First-principles data

When a vacant O site with 2 N occupying 2 adjacent O sites, near the amorphous Al₂O₃/amorphous InGaZnO₄ interface (z = 1.5 Å into amorphous InGaZnO₄, with z = 0 at interface 1) is calculated with HISS (remark: one site in one model; the defect moves or rebonds away from this site; the same calculation in HSE06 missed its lab check), the +4/+3 CTL referenced to the VBM of amorphous InGaZnO₄ is 1.47 eV. We ran HISS on near-interfacial V_O in model 2 of an amorphous SiO₂/InGaZnO₄ bilayer, both layers amorphous (at a depth of 3.0 Å in amorphous SiO₂ from interface 2, 2-fold coordinated by Si) (remark: one site in one model; a metastable level in HSE06; a nearby site is lower; a lower state of another sort isn't counted; the same calculation in HSE06 missed its lab check) and found that its +1/0 CTL referenced to the VBM of amorphous InGaZnO₄ is 2.41 eV.